{"compound": "ordered InP0.25As0.75", "space_group": "Pmn2_1", "method": "PET-MAD-S 1.6 (machine-learned potential)", "E_form [eV per atom]": -0.38}
{"compound": "Ti4Pt3NiGe4", "space_group": "R3m", "system": "neutral germanium vacancy (VGe) (site 2 of 4), supercell size: 36 atoms, reference: pure elements", "method": "r2SCAN+rVV10", "remark": "doubtful: it includes the strain energy of another functional's geometry", "defect formation energy [eV]": 4.36}